First-principles data

With MACE-MPA-0 (machine-learned potential), we obtain for ZnCd3S4 (P-43m) an average volume per atom of 24.6 Å^3/atom.

With DFT (PBE), we obtain for the (100) surface of Ti3VCN (Imm2) (8.1 Å film) an electronic density of states near the Fermi level (within about 0.2 eV) of 0.740 states/eV per atom.

With r2SCAN meta-GGA, we obtain for the (010) surface of Sb4SeTe5 (C2/m) (4.2 Å film) an ionization potential of 5.00 eV.

Calculations on HfNbGe2O8 (P422, no. 89) with r2SCAN meta-GGA (remark: doubtful: it includes the strain energy of another functional's geometry) yield a formation energy of -2.49 eV/atom.

With DFT (PBE), we obtain for yttrium niobate (P2_1/c, no. 14) a lattice parameter a of 5.877 angstrom, a length of lattice vector b of 5.000 angstrom, a cell length c of 5.826 angstrom, a ρ_calc of 5.099 g cm⁻³, a nearest-neighbor distance averaged over all atoms of 2.020 angstrom and a β angle of the conventional unit cell of 110.8 degrees. Experimentally, YNbO4 (β-fergusonite, C2/c) has a density of 5.57 g/cm³ (calculated from cell).

With DFT (PBE), we obtain for a (111)-oriented slab of strontium hydride (roughly 10 Å in thickness, outermost H sites occupied by Br) an EA of 4.56 eV.

With r2SCAN meta-GGA, we obtain for a (100)-oriented AgO4I surface (I-42m, no. 121) (5.2 Å thick) an EA of 5.85 eV.

With DFT-LDA, we obtain for indium oxide (C2/m, no. 12) (remark: doubtful: it includes the strain energy of another functional's geometry) a formation energy of -1.79 eV/atom. In the lab, In2O3 (bixbyite, Ia-3) shows a formation enthalpy of -926 kJ/mol.

Calculations on In2GaAlSb4 (P-42m, no. 111) with PET-OMAD-S (machine-learned potential) yield an incompressibility of 44 GPa.

Calculations on Sb at the Si position (Sb_Si) (next to 2 Ge, 1 Ir and 5 Ni) in IrNi3GeSi3 (Pm, no. 6) (Sb doping level: 8.33%) with DFT (PBEsol) yield an electronic density of states near the Fermi level (within about 0.4 eV) of 0.299 states/eV per atom.

Calculations on the (110) surface of Li2IrGa (F-43m) (4.2 Å film) with DFT (PBE) yield an electronic density of states near the Fermi level (within about 0.2 eV) of 0.401 states/eV per atom.

Calculations on the (010) surface of Ta2Mo2AsP3 (Cm) (8.3 Å film) with r2SCAN+SOC yield a work function of 4.73 eV.